{"formula": "Cd₃HgF₈", "sg": "Pm", "xc": "r2SCAN", "average distance between Hg and its 7 nearest neighbours [Å]": 2.376, "average distance between Cd and its 7 nearest neighbours [Å]": 2.320}